Calculated properties

Formula  Space group  Theory  Density of states within about 0.4 eV of the Fermi level [states/eV per atom]  Spin polarisation near the Fermi level [%]  Largest spin moment on one atom [μB]
Mn<sub>2</sub>FeCo<sub>5</sub>B<sub>4</sub>  Cm  optPBE-vdW  0.927  -15.98  1.975